first-order saddle point on the gas-phase protolysis pathway from SiH(CH₃)₃ + CH₃CH₂OH to Si(CH₃)₃(OCH₂CH₃) + H₂, on the S = 0 spin surface / ωB97X-D3(BJ) / forming H–H bond length: 1.20 Å / Mayer bond order (MBO) of the H–H bond being formed: 0.34